Computed values

Formula & Space group & System & Theory & Remark & Result \\
\hline
heterostructure of SiO2 on 4H-SiC with (1-100) substrate orientation & - & Si atom (bonded to 3 C at 1.94 to 1.96 Å; 0.0 Å from the defect's centre; 0.2 Å into the 4H-SiC from the interface) at a Si dangling bond (backed by three C) (charge -1; 0.2 Å into the 4H-SiC from the interface) in a stack & HSE06 ΔSCF & atoms' shifts narrowly missed their lab check; one small model of the interface; the frozen core made Si's shifts 12% too large in test molecules & ΔE_B(Si 2p) relative to the same atom in the defect-free system -2.09 eV \\
model 2 of an amorphous SiO2 film on amorphous InGaZnO4 & - & Si atom (bonded to 4 O at 1.58 to 1.78 Å; 2.8 Å from the defect's centre; 5.4 Å into the amorphous SiO2 from the interface) at an O vacancy (charge +2; 5.7 Å into the amorphous SiO2 from the interface) in a stack & PBEsol ΔSCF on HSE06 geometries & atoms' shifts narrowly missed their lab check; one small model of the interface; atoms move off their sites; a final state kept from drawing electrons into an empty level; the frozen core made Si's shifts 12% too large in test molecules & Si 2p core-level shift with respect to the mean binding energy in the interior of a-SiO2 without the defect 2.33 eV; Si 2p ΔBE (initial-state part, ref. mean BE inside a-SiO2 without the defect) 2.46 eV; total minus initial-state Si 2p BE shift, both measured from the mean line inside the amorphous SiO2 with the defect absent -0.13 eV \\
SiO2 on the Si3N4 substrate & - & Si atom (bonded to 3 N at 1.70 to 1.74 Å and 1 Br at 2.20 Å; bonded to the added Br; 2.0 Å into the amorphous Si3N4 from the interface) at a Si dangling bond (backed by three N) with added Br (charge 0; 2.6 Å into the amorphous Si3N4 from the interface) in a stack & PBEsol ΔSCF on HSE06 geometries & atoms' shifts narrowly missed their lab check; one small model of the interface; the frozen core made Si's shifts 12% too large in test molecules & Si 2p core-level shift with respect to the mean binding energy in the interior of a-Si3N4 without the defect 0.43 eV; Si 2p ΔBE (initial-state part, ref. mean BE inside a-Si3N4 without the defect) 0.37 eV; total minus initial-state Si 2p BE shift, both measured from the mean line inside the amorphous Si3N4 with the defect absent 0.06 eV \\
nitrided SiO2 film on the Si(001) substrate & - & Si atom (bonded to 2 N at 1.73 to 1.75 Å and 2 Si at 2.34 to 2.36 Å; bonded to the added N; 1.2 Å into the Si from the interface) at a regular Si-Si bond with added NH (charge 0; 0.8 Å into the Si from the interface) in a stack & r2SCAN ΔSCF on HSE06 geometries & atoms' shifts narrowly missed their lab check; one small model of the interface; the frozen core made Si's shifts 12% too large in test molecules & ΔE_B(Si 2p) relative to the same atom in the defect-free system 0.31 eV \\
a-Al2O3/a-SiO2 stack & - & Si atom (bonded to 4 O at 1.60 to 1.62 Å; 3.4 Å from the defect's centre; 4.1 Å into the amorphous SiO2 from the interface) at interstitial H (charge +1; 3.3 Å into the amorphous SiO2 from the interface) in a stack & HSE06 ΔSCF & atoms' shifts narrowly missed their lab check; one small model of the interface; the frozen core made Si's shifts 12% too large in test molecules & Si 2p core-level shift with respect to the mean binding energy in the interior of a-SiO2 without the defect 0.78 eV \\
heterostructure of Al2O3 on 4H-SiC with (0001) substrate orientation & - & Si atom (bonded to 4 C at 1.86 to 1.91 Å; 3.6 Å from the defect's centre; 3.3 Å into the 4H-SiC from the interface at the Si face (0001) of 4H-SiC) at interstitial H (charge -1; 5.2 Å into the 4H-SiC from the interface at the Si face (0001) of 4H-SiC) in a stack & r2SCAN ΔSCF on HSE06 geometries & atoms' shifts narrowly missed their lab check; one small model of the interface; the frozen core made Si's shifts 12% too large in test molecules & Si 2p binding energy minus its average over interior sites of the 4H-SiC without the defect -0.38 eV \\
Si4O5N2 on Si(001) & - & Si atom (bonded to 2 O at 1.63 Å, 1 N at 1.71 Å and 1 S at 2.10 Å; bonded to the added S; 2.7 Å into the amorphous Si4O5N2 from the interface) at an N dangling bond (backed by two Si) with S in place of the N (charge 0; 4.0 Å into the amorphous Si4O5N2 from the interface) in a stack & r2SCAN ΔSCF on HSE06 geometries & atoms' shifts narrowly missed their lab check; one small model of the interface; the frozen core made Si's shifts 12% too large in test molecules & ΔE_B(Si 2p) relative to the same atom in the defect-free system 0.02 eV \\
HfO2/SiO2 bilayer on (001) silicon & - & Si atom (bonded to 3 O at 1.61 to 1.65 Å and 1 Si at 2.38 Å; 1.3 Å from the defect's centre; 1.7 Å into the amorphous SiO2 from the SiO2/HfO2 interface nearest the channel's upper face) at an O vacancy (charge 0; 1.6 Å into the amorphous SiO2 from the SiO2/HfO2 interface nearest the channel's upper face) in a stack & PBEsol ΔSCF on HSE06 geometries & atoms' shifts narrowly missed their lab check; one small model of the interface; a final state kept from drawing electrons into an empty level; the frozen core made Si's shifts 12% too large in test molecules & ΔE_B(Si 2p) relative to the same atom in the defect-free system -0.38 eV; Si 2p binding-energy shift excluding final-state screening, vs. the same atom with no defect -0.02 eV; final-state contribution to the Si 2p core-level shift relative to the same atom without the defect -0.36 eV \\
ZrO2/SiO2 bilayer on (001) silicon & - & Si atom (bonded to 3 O at 1.62 to 1.66 Å and 1 Si at 2.51 Å; 1.2 Å from the defect's centre; 2.5 Å into the amorphous SiO2 from the Si/SiO2 interface at the channel's upper face) at an O vacancy (charge 0; 2.2 Å into the amorphous SiO2 from the Si/SiO2 interface at the channel's upper face) in a stack & HSE06 ΔSCF & atoms' shifts narrowly missed their lab check; one small model of the interface; the frozen core made Si's shifts 12% too large in test molecules & ΔE_B(Si 2p) relative to the same atom in the defect-free system -0.68 eV \\
Hf0.5Zr0.5O2/SiO2 bilayer on (001) silicon & - & Si atom (bonded to 4 Si at 2.34 to 2.35 Å; 2.7 Å from the defect's centre; 7.1 Å into the Si from the Si/SiO2 interface at the channel's lower face) at interstitial H (charge -1; 7.4 Å into the Si from the Si/SiO2 interface at the channel's lower face) in a stack & r2SCAN ΔSCF on HSE06 geometries & atoms' shifts narrowly missed their lab check; one small model of the interface; the frozen core made Si's shifts 12% too large in test molecules & ΔE_B(Si 2p) relative to the same atom in the defect-free system -0.47 eV \\
HfO2/Si(001) & - & Si atom (bonded to 1 O at 1.74 Å and 2 Si at 2.42 to 2.43 Å; 0.0 Å from the defect's centre; 0.1 Å into the Si from the interface) at a Si dangling bond (backed by two Si and one O) (charge -1; 0.1 Å into the Si from the interface) in a stack & PBEsol ΔSCF on HSE06 geometries & atoms' shifts narrowly missed their lab check; one small model of the interface; the frozen core made Si's shifts 12% too large in test molecules & ΔE_B(Si 2p) referenced to the mean E_B inside the Si without the defect -0.20 eV; Si 2p core-level shift in the initial-state approximation, relative to the average for atoms inside the silicon in the absence of the defect -0.37 eV; Si 2p final-state shift, referenced to the mean peak position in the interior of the pristine Si 0.17 eV \\
HfSiO4 & I41/amd & Si on Hf's site next to Y on Hf's site, charge -1, atom: Si with 5 O at 1.72 to 1.98 Å and 1 Si at 2.59 Å, part of the defect & HSE06 ΔSCF on r2SCAN geometries & such values missed their lab check; the frozen core may make Si's shifts 10 to 20% too large & ΔE_B(Si 2p) relative to the perfect crystal 2.27 eV \\
Si3N4/Al0.25Ga0.75N system (polar Al0.25Ga0.75N orientations) & - & Si atom (bonded to 4 N at 1.73 to 1.80 Å; 1.8 Å from the defect's centre; 1.2 Å into the amorphous Si3N4 from the interface at the N face (000-1) of Al0.25Ga0.75N) at an N dangling bond (backed by two Ga and one Al) (charge +1; 0.6 Å into the Al0.25Ga0.75N from the interface at the N face (000-1) of Al0.25Ga0.75N) in a stack & r2SCAN ΔSCF on HSE06 geometries & atoms' shifts narrowly missed their lab check; one small model of the interface; the defect has rebonded away from its first site; the frozen core made Si's shifts 12% too large in test molecules & Si 2p core-level shift with respect to the mean binding energy in the interior of a-Si3N4 without the defect 0.58 eV \\
c-silicon & - & (Ni_i–Se_Si) defect complex, charge 0, atom: Si with 3 Si at 2.33 to 2.35 Å and 1 Se at 2.48 Å, 2.5 Å from the defect & PBEsol ΔSCF on r2SCAN geometries & such values missed their lab check; one k-point can split like atoms by about 0.3 eV; the frozen core may make Si's shifts 10 to 20% too large & ΔE_B(Si 2p) relative to the perfect crystal 0.30 eV \\
Si3N4/Si(001) & - & Si atom (bonded to 1 N at 1.78 Å and 3 Si at 2.36 to 2.55 Å; 2.5 Å from the defect's centre; 1.5 Å into the Si from the interface) at a Si vacancy (charge -1; spin moment 1 μB; 3.8 Å into the Si from the interface) in a stack & PBEsol ΔSCF on HSE06 geometries & atoms' shifts narrowly missed their lab check; one small model of the interface; the mean of any spin-split line; atoms move off their sites; the frozen core made Si's shifts 12% too large in test molecules & ΔE_B(Si 2p) relative to the same atom in the defect-free system 0.48 eV \\
orthorhombic Hf0.5Zr0.5O2(100)/amorphous SiO2 stack & - & Si atom (bonded to 3 O at 1.61 to 1.65 Å and 1 Si at 2.38 Å; 1.4 Å from the defect's centre; 5.1 Å into the amorphous SiO2 from the interface) at an O vacancy (charge 0; 5.7 Å into the amorphous SiO2 from the interface) in a stack & HSE06 ΔSCF & atoms' shifts narrowly missed their lab check; one small model of the interface; the alloy is an ordered stand-in; the frozen core made Si's shifts 12% too large in test molecules & Si 2p core-level shift with respect to the mean binding energy in the interior of a-SiO2 without the defect -0.87 eV \\